Simulation summary

crystal	space group	case	method	remark	result
AcCuTeO₆	P312, No. 149	(112̄0) facet, 7.8 Å thick film	DFT (PBEsol)	-	net moment 0.0 μB/atom
Y₅Ni₂Bi intermetallic	Fmmm, No. 69	neutral vacant Bi site (VBi), 32-atom simulation cell, with respect to the elemental phases	HSE06 hybrid DFT	doubtful: it includes the strain energy of another functional's geometry	defect formation energy 3.2 eV